Calculated properties

We ran GGA-PBEsol on Mg5ZnO6 (P31m) and found that its E_f is -2.5 eV atom⁻¹.

We ran DFT-LDA on ordered Ga0.4Al0.6As (Cm) (remark: doubtful: it includes the strain energy of another functional's geometry) and found that its E_f is -0.4 eV atom⁻¹.

We ran RPBE on SnO2 (P42/nmc) (remark: doubtful: it includes the strain energy of another functional's geometry) and found that its E_f is -1.3 eV atom⁻¹. Experiment gives SnO2 (rutile, P42/mnm) a formation enthalpy of -138.8 kcal/mol.

When A-type Y2O3 is calculated with revPBE (remark: doubtful: it includes the strain energy of another functional's geometry), the E_f is -3.4 eV atom⁻¹. In the lab, Y2O3 (Ia-3) shows a formation enthalpy of -1900 kJ/mol (298 K).

When NiCu (C2/m) is calculated with GGA-PBEsol, the E_f is 0.0 eV atom⁻¹.

When a sheet of CoMoS2Se2 (Cm) (number of layers: 1) is calculated with MACE-MPA-0 (machine-learned potential) (remark: doubtful: it includes the strain energy of another functional's geometry), the E_f is -0.4 eV atom⁻¹.

We ran optB88-vdW on ordered InGaSb0.25As0.75Bi (R3m) (remark: doubtful: it includes the strain energy of another functional's geometry) and found that its E_f is 0.0 eV atom⁻¹.

We ran LAK on CdSnO3 (C2/m) (remark: doubtful: it includes the strain energy of another functional's geometry) and found that its E_f is -1.7 eV atom⁻¹.